Simulation summary

| Compound | Symmetry | Method | Remark | Result |
|---|---|---|---|---|
| tetragonal Br2Cl4CsPtRb | I-4m2, tetragonal | DFT (LDA) | doubtful | hole eff. mass (directional harmonic avg.) 2.449 m0 |
| tetragonal CrIn2Ir2NiTi2 | P-4m2, tetragonal | DFT (LDA) | - | D(E) averaged from about 0.2 eV below to about 0.2 eV above E_F 0.598 states/eV per atom; spin polarization around the Fermi energy -33.05 %; G_Hill 61.81 GPa; E_Hill 168.8 GPa; elastic stiffness coefficient c11 319.3 GPa; elastic stiffness coefficient c12 115.9 GPa |